hexagonal SiC (4H, P6₃mc) with 3.0×10²¹ Mg atoms/cm³ occupying 6.25% of the Si positions, periodic array of neutral dopants, site beside 4 C (quasi-cubic), at the undoped r2SCAN lattice, site symmetry 3m
functional: DFT-r2SCAN
remark: not checked against measurements; another form is close in energy, and other methods may prefer it
average Mg nearest-neighbor distance: 2.084 Å
smallest interatomic separation between Mg and its nearest neighbors (NN): 2.075 Å
max. Mg NN distance: 2.087 Å
Mg off-center displacement: 0.02 Å
total spin moment per impurity: 2 Bohr magnetons
mean radius R1 of the replaced atom's first coordination shell in the dopant-free host: 1.885 Å

wurtzite GaN (P63mc), F on N's site next to Zn on Ga's site, charge -1
functional: DFT-r2SCAN
remark: such values missed their lab check, which had only other elements
Ga 2p XPS binding energy shift from the pristine host (initial-state approximation, one atom 3.9 Å away from the defect center): -0.38 eV
Ga 2p XPS binding energy shift from the pristine host (initial-state approximation, one atom 4.0 Å away from the defect center): -0.51 eV
Ga 2p XPS binding energy shift from the pristine host (initial-state approximation, one atom 4.2 Å away from the defect center): -0.36 eV

OH-terminated α-cristobalite SiO2(101) bearing 4.9 single Si–OH groups per square nanometer, Sb atom (in HIOSb; bonded to O and I, and to O of the surface) of the adsorbed product of the step O-SbI2* + H2O → O-SbI(OH)* + HI (earlier: SbI3 binds at O-H and loses I as HI), adsorbed at an areal density of 0.61/nm²
functional: r²SCAN ΔSCF on r²SCAN+rVV10 geometries
remark: its lab check passed, but had no case like this; its calibration, in a metal, may not carry over; the product may have lower forms; less sure, as electrons probably drifted into a level that the hole pulls down
Sb 3d5/2 binding energy (referenced to the vacuum level of the adsorbate-free surface, calibrated to one measured line): 536.82 eV

Ga-Zn-O in the amorphous phase (Ga:Zn at. ratio 5:1), O atom (bonded to 2 Ga at 1.80 to 1.82 Å), quenched structure 8, no defects
functional: LAK on r²SCAN geometries
remark: such values missed their lab check; a learned potential made the glass
¹⁷O quadrupole coupling C_Q (eQV_zz/h): 5.00 MHz

Si–O bond cleavage in Si(OH)2F-OSiH3 (a cluster model of SiO2) by H3PO4 together with H3O⁺ in aqueous solution, 1 M pre-complexed etchant, +3 explicit H2O, associative route, alternative to the lowest route found
functional: ωB97M-V/SMD//B3LYP-D4
remark: this method missed its lab check
Gibbs free energy barrier at 25 °C (largest rise from the reactants or any preceding minimum): 79.3 kJ mol⁻¹

Cu (Fm-3m, no. 225), Ti-F complex formed by replacing two Cu atoms with one Ti and one F, supercell of 108 sites, relaxed pair distance 4.43 Å, unrelaxed 4.37 Å, 1 shared host neighbour
functional: PBEsol on rescaled r²SCAN geometries
remark: the same calculation in r2SCAN missed its lab check on indium's pairs in Cu and Ag
Eb (positive if bound): 0.053 eV

borophosphosilicate glass with three B and two P to 14 Si (modelled as Si28B6P4O75), reaction B-O + H2S → B-SH + H-O of one molecule with one B-O bond, at one 1.38 Å bond picked as typical, with the attacked B bonded to 3 O, and the leaving O to 1 B and 1 P at an angle of 142° to the bond
functional: transition-state theory on r²SCAN+rVV10
remark: not checked against measurements; the glass is a bond-switching model; no tunnelling or back reaction
log10 of the pre-exponential factor in s⁻¹ at 900 °C, including the zero-point contribution: 12.1

S diffusion along the coincidence interface of Cu(111) with Ru(0001), matched at 13:12 surface cells, rotated by 16.1°, Ru strained by -2.7% and -2.7%
functional: DFT-r2SCAN
remark: this method missed its lab check; an idealized interface
activation energy for migration of the S–vacancy pair on Cu sites along [-101]: 1.24 eV
activation energy for migration of the S–vacancy pair on Cu sites along [1-21]: 1.24 eV
activation energy for migration of the S interstitial or interstitialcy along [-101]: 1.18 eV
activation energy for migration of the S interstitial or interstitialcy along [1-21]: 1.18 eV

LaF3(0001), ligand transfer F* + SiFCl3 → Cl* + SiF2Cl2, which hands Cl to a top La atom (originally bonded to 9 F), 1.33 nm² cell
functional: r²SCAN+rVV10
remark: not checked against measurements; other bonds change too
energy of the separated products relative to the most strongly bound state found: 0.73 eV

bare Ge(100) in the p(2×2) buckled-dimer reconstruction, C atom (in CH2; bonded to 2 H, and to 2 Ge of the surface) of reacted CH2 (inserted into a surface Ge-Ge bond), adsorbed at an areal density of 0.78/nm²
functional: HSE06 ΔSCF on r²SCAN+rVV10 geometries
remark: not checked against measurements; other products may be lower
C 1s chemical shift referenced to the carbon atom bonded to 4 H in the free CH4 molecule: -2.50 eV

sapphire (Al2O3), iron interstitial defect (Fe(i)), defect conc. 1E20/cm³, zero charge, 2 unpaired e⁻, directional avg.
functional: r²SCAN + T-matrix and Boltzmann transport
remark: this method missed its lab check; leaves out scattering by the defect's spin or reorientation; may not be converged in the phonon mesh
reduction in lattice thermal conductivity at room temperature: 34 %
increase in thermal resistivity at room temperature: 13 m K/kW

Ga/1H-WS2 free-standing monolayer with two adjacent top-face S monovacancies (one Ga atom)
functional: HSE06+rVV10 on r²SCAN+rVV10 geometries
remark: not checked against measurements
through-sheet diffusion barrier from above, starting at the landing site: 3.96 eV
activation energy for passing through the sheet from below, starting from the landing site: 3.47 eV